DFT results

| crystal | symmetry | case | functional | remark | result |
|---|---|---|---|---|---|
| non-crystalline InGaZnO4 | - | In atom (bonded to 5 O and 1 H; to 6 O without the defect; 2.09 Å from the defect) at an O vacancy holding one H (charge -1; as H on metal; the missing O was bonded to 3 In and 1 Ga; nearest metals Ga at 2.0 Å, Ga at 2.2 Å, In at 2.3 Å, In at 2.3 Å and In at 2.9 Å) | LAK on r2SCAN geometries | such values missed their lab check, which had only other elements; a learned potential made the glass; metals trap two of the electrons, and in HSE06 such forms are almost never as stable as charge +1; includes a lasting rearrangement of the glass | quadrupole coupling C_Q of ¹¹⁵In -125 MHz |
| gas-phase dissociative ionization e⁻ + TaCl4(NHtBu) → TaCl3(NHtBu) + Cl⁺ + 2 e⁻ | - | - | r2SCAN-D4//ωB97X-D3(BJ) | not checked against measurements | thermochemical threshold energy at 0 K 16.90 eV |
| gas-phase electron-impact dissociative ionization e + IrI(CO)3 → Ir(CO)3⁺ + I + 2e | - | - | B2GP-PLYP-D3(BJ)//ωB97X-D3(BJ) | not checked against measurements | thermochemical threshold energy at 0 K 10.84 eV |
| Pt (platinum) | #225 | Sn on Pt's site at the intrinsic stacking fault on (111) | r²SCAN | this method missed its lab check | change in the fault energy per 1% of sites (estimated for a dilute random solution) -7.2 mJ/m² |
| layered hexagonal phase of GaN with an yttrium cation fraction of 8.33%, constrained to stay flat | - | ε_xx = ε_yy = -3% referred to the wurtzite phase's (0001) plane, one SQS realization, Ga44Y4N48 | PBEsol | not checked against measurements | energy relative to the wurtzite film 582.0 meV per formula unit |
| NH3* → NH2* + H* on Ru(0001) precovered with 5.9 NH/nm² | - | A = 1.02 nm² | harmonic transition-state theory on optB88-vdW//rev-vdW-DF2 | the same calculation in rev-vdW-DF2 missed its lab check on clean surfaces' barriers; any barrier to entering the layer is left out | log10 of the reaction probability per collision from the gas (300 °C, if the layer doesn't block it) -4.1 |
| NH2/NH-terminated amorphous Si3N4 (4.3 NH2/nm², 4.3 NH/nm²) | - | reaction N-H* + Ru(EtCp)2 → N-Ru(EtCp)* + EtCpH (Ru(EtCp)2 = bis(ethylcyclopentadienyl)ruthenium) at a full inhibitor layer of benzoic acid (bound by PhCOOH + NH2* → C7H5O2* + NH3; 4.3 per nm²), less one molecule per cell,, 1.16 nm² surface unit cell, gas-phase pressure of 10 Pa | transition-state theory on HSE06-D3(BJ)//r2SCAN+rVV10 | not checked against measurements; from a constrained structure, not a true saddle; its edge-sharing tetrahedra may be unusually reactive; one patch of a glass that a learned potential made; the final products' energy is unknown; the slab has a lower form; with estimated vibrations | log10 of the net rate per site in s⁻¹, ignoring competing reactions (150 °C) -59.1; log10 of the net rate per site in s⁻¹, ignoring competing reactions (250 °C) -48.1; log10 of the net rate per site in s⁻¹, ignoring competing reactions (350 °C) -40.6 |
| CoSi2 (cobalt disilicide) | #225 | interstitial In atom | r2SCAN + defect scattering theory | not checked against measurements; may not be converged with the cell's size | residual resistivity in the dilute limit 8.57 μΩ cm per at.% |
| W (wolfram) | #229 | Zr on W's site at the top of the slip by 1/2[1-11] on (110) | RPBE on r2SCAN geometries | not checked against measurements | segregation energy (on the site nearest the fault plane, negative if bound) -0.274 eV |
| a-Al2O3 (7.2 OH/nm²) | - | reaction MoCl5 → MoCl4* + Cl* at a full inhibitor layer of HCOOH (bound by HCOOH + OH* → CHO2* + H2O; 4.5 per nm²), less one molecule per cell,, supercell area of 1.11 nm² | optB88-vdW//r2SCAN+rVV10 | not checked against measurements; from a constrained structure, not a true saddle; one patch of a glass that a learned potential made; the slab has a lower form | transition-state energy (relative to the separated reactants) 0.28 eV; activation barrier (from the adsorbed state) 1.84 eV; shift of the transition-state energy by the inhibitor (inhibited less uninhibited surface, each at its best site) 1.86 eV |
| elemental silicon-I | - | substitutional Pt dopant adjacent to an interstitial F atom, charge 0, spin 1/2, about Cs symmetry, nucleus: Pt with 4 Si at 2.25 to 2.35 Å, part of the defect and with the most spin | HSE06 | sensitive to the k-mesh | net spin on the atom (in its Voronoi cell) 0.203 electrons; net s spin on the atom (in its PAW sphere) -0.003 electrons; net p spin on the atom (in its PAW sphere) 0.028 electrons; net d spin on the atom (in its PAW sphere) 0.048 electrons |
| α-cristobalite SiO2(101) with 4.9 single silanols per nm² | - | band of the symmetric C-H stretch of CH3 bonded to N (4 modes per cell) at the reacting site after the step O-H* + SiMe2(NMe2)2 → O-SiMe(NMe2)2* + CH4, 1.6 nm² cell | PBEsol | the product may have lower forms | mean length of the stretching bonds 1.109 Å |